{"formula": "polar orthorhombic (Pca21) Hf0.5Zr0.5O2 with Ba on 3.12% of the cation sites and compensating vacancies on 1.56% of the O sites", "case": "(111) film at 0% biaxial strain, one quasi-random Zr16Hf15BaO63 cell, single domain, axis 1 the long one and 3 along the polarization as counted from fluorite", "xc": "PBEsol", "remark": "not checked against measurements", "d33,eff of a clamped film along the film normal [pm/V]": -2.59}
{"formula": "elementary step SiH3Br* + * → SiH3* + Br* on tetragonal MoSi2(112) with Si termination", "xc": "rev-vdW-DF2", "remark": "this method missed its lab check", "barrier height from the adsorbed reactant to the transition state [eV]": 0.25, "TS energy vs. gas-phase reactant [eV]": -0.15}